Calculated properties

Compound; Space group; System; Functional; Remark; top zone-centre optical mode [1/cm]
Cu2SnTe3; Imm2; +1.6% biaxial strain in the (001) plane, other dimensions held; DFT (PBEsol); without LO-TO splitting; 174
LiMoOsAl; F-43m; +2.4% isotropic strain within the (001) plane; HSE06 hybrid DFT; without LO-TO splitting; 478